DFT (r2SCAN) run on a-InGaZnO4 (cooling rate 3 K/ps), In atom (bonded to 6 O and 1 H; to 6 O without the defect; 1.98 Å from the defect) at interstitial H (charge -1; as H on metal; nearest metals Zn at 1.8 Å, In at 2.0 Å, Zn at 2.1 Å, Ga at 3.1 Å and Ga at 3.4 Å) (remark: such values missed their lab check, which had only other elements; a learned potential made the glass; usually not the lowest form at this charge; includes a lasting rearrangement of the glass; the sign means little, as η is near 1) finished: quadrupole coupling C_Q of ¹¹⁵In = -141 MHz, field-gradient asymmetry η = 0.94
LAK on r2SCAN geometries run on a-InGaZnO (In:Ga:Zn = 3:1:2), In atom (bonded to 5 O; to 4 O without the defect; 3.99 Å from the defect) at an O vacancy holding one H (charge -1; as H on metal; the missing O was bonded to 3 In and 1 Zn; nearest metals Zn at 1.7 Å, In at 2.1 Å, In at 2.4 Å, In at 2.5 Å and In at 3.5 Å) (remark: such values missed their lab check, which had only other elements; a learned potential made the glass; it may ionize in a larger cell; metals trap two of the electrons, and in HSE06 such forms are almost never as stable as charge +1) finished: quadrupole coupling C_Q of ¹¹⁵In = -205 MHz